Calculated properties

rhombohedral Ca₂CuGe₂As in R3m by r2SCAN => energy released on N₂ uptake 1.55 eV per molecule, N₂ mass uptake (step 1) 7.7 %
tetragonal Mn₂NiAs₂ in P4̄m2 by r2SCAN => energy released on N₂ uptake 1.01 eV per molecule, N₂ mass uptake (step 1) 8.8 %